{"compound": "ordered Hf2.5Zr0.5N2", "space_group": "C2/m, monoclinic", "method": "r2SCAN", "absorption of a small sphere in water (400 to 700 nm) [μm²/μm³]": 18, "absorption of a small sphere in water (700 to 1350 nm) [μm²/μm³]": 5.6}
{"compound": "Ba-Mg-Ag-Au compound BaMg2AgAu4", "space_group": "R-3m, rhombohedral", "method": "r2SCAN", "absorption of a small sphere in water (400 to 700 nm) [μm²/μm³]": 19, "absorption of a small sphere in water (700 to 1350 nm) [μm²/μm³]": 3.5}